r²SCAN predicts that Hf2ReOs(111) surface [Fm-3m] has a γ_surf of 3.16 J/m^2.

r²SCAN predicts that the (201) surface of epsilon-Ag3Sn [Pmmn] has a γ_surf of 0.70 J/m^2.

r2SCAN+rVV10 predicts that the (21-31) surface of Yb3Si5 [P-62m] has a γ_surf of 1.31 J/m^2.

r²SCAN predicts that B2 YMg(210) surface [Pm-3m] has a γ_surf of 1.12 J/m^2.

r2SCAN+rVV10 predicts that ScAg2Al(100) surface [Fm-3m] has a γ_surf of 1.65 J/m^2.

r2SCAN+rVV10 predicts that BaZr2SeS3(001) surface [I4/mmm] has a γ_surf of 0.42 J/m^2.

r²SCAN predicts that CsYNi4As4(001) surface [P4/nmm] (no spin) has a γ_surf of 0.33 J/m^2.

r2SCAN+rVV10 predicts that K4BeP2(0001) surface [R-3m] has a γ_surf of 0.25 J/m^2.